First-principles data

Q: What does HSE06 on r2SCAN geometries give for substitutional Sb on the Si site at the 90° Shockley partial dislocation in cubic silicon [Fd-3m, no. 227] (Burgers vector 1/6⟨112⟩, line along ⟨110⟩, glide plane (111), core structure: glide set, with the single-period reconstruction, one defect per 15.4 Å of line) (remark: the same calculation in r2SCAN missed its lab check)?
A: The binding energy to the dislocation (positive = attractive) at a Fermi level 0.1 eV above the VBM is 0.28 eV and the binding energy to the dislocation (positive = attractive) at a Fermi level 0.98 eV above the VBM is 0.48 eV.

Task: estimate the r2SCAN result for substitutional Zn on the Ga site at the Ga-core 30° Shockley partial in cubic gallium arsenide [F-43m, no. 216] (Burgers vector 1/6⟨112⟩, line along ⟨110⟩, glide plane (111), core structure: glide set, with its core atoms paired along the line, one defect per 16.0 Å of line) (remark: this method missed its lab check in Si; includes the potential of a charged line, which depends on the cell).
Answer: binding energy to the dislocation (positive = attractive) at a Fermi level 0.18 eV above the VBM 0.79 eV and binding energy to the dislocation (positive = attractive) at a Fermi level 0.88 eV above the VBM 0.00 eV